Relaxed structures from a DFT study of the gas-phase oxidative addition Rh(hfac)(CO)2 + HCl → RhH(hfac)Cl(CO)2; hfac: hexafluoroacetylacetonate

They can include metastable forms and fragments. Learned potentials proposed many of the starting structures.

A free molecule (7 C, 1 Cl, 6 F, 2 H, 4 O and 1 Rh atoms, singlet), relaxed in ωB97X-D3(BJ):
21
pbc="F F F"
Rh 0.901 1.361 -1.092
C 1.724 1.41 -2.795
O 2.251 1.426 -3.792
C -0.676 2.378 -1.576
O -1.586 2.992 -1.835
Cl 2.807 0.271 -0.416
H 1.622 2.67 -0.808
O 0.248 1.339 0.839
C -0.136 0.292 1.439
C -0.416 -0.976 0.94
H -0.725 -1.746 1.641
C -0.387 -1.293 -0.433
O -0.057 -0.57 -1.394
C -0.882 -2.697 -0.867
F -2.087 -2.578 -1.454
F -0.038 -3.24 -1.75
F -1.008 -3.545 0.165
C -0.339 0.555 2.95
F 0.787 1.029 3.494
F -0.695 -0.549 3.624
F -1.308 1.471 3.12
